DFT (r2SCAN) predicts that ZnCeGe (P63/mmc) has a ratio of absorption cross-section to particle volume for a small sphere suspended in water at wavelengths of 400 to 700 nm of 13 μm²/μm³ and a ratio of absorption cross-section to particle volume for a small sphere suspended in water at wavelengths of 700 to 1350 nm of 3.8 μm²/μm³.